DFT results

| Crystal | System | Method | Remark | Mean back-bond ICOHP before the modification step for surface titanium that takes up 1 added F (only bonds to fluorine and oxygen that remain intact) [eV] | ICOHP averaged over the intact back bonds from surface Ti carrying 1 added F to its F and O neighbors, after modification [eV] |
|---|---|---|---|---|---|
| fluorinated anatase TiO2(101), with 5.2 terminal F and 5.2 bridging F per nm², after adsorbing 1.7 HF per nm² | surface area of 1.16 nm² per cell | r²SCAN+rVV10 | a rebuilt layer, which a real surface needn't reach; from a provisional projection | -4.16 | -4.38 |